Simulation summary

HSE06//r2SCAN+rVV10 predicts that the reaction H(g) → H(surface) on initially clean Si(111)-(2×2) adatom–rest-atom surface after adsorption of 7.8 H atoms per nm² (simulation cell with a 1.53 nm² cross-section parallel to the surface) (remark: r2SCAN+rVV10 missed its lab check on metals; a rebuilt layer, which a real surface needn't reach) has an integral reaction energy at this coverage, averaged from zero coverage of -3.24 eV.
RPBE gives Mn substituting for Cu at the (101)[010] symmetric tilt grain boundary in θ-CuAl2 (1.08 solute atoms per nm²) (remark: not checked against measurements; a lower structure of the clean boundary exists; the solute's site lies off the boundary plane) a ΔE<sub>seg</sub>, most stable site, referenced to the like site in bulk CuAl<sub>2</sub> (negative for binding) of -0.08 eV.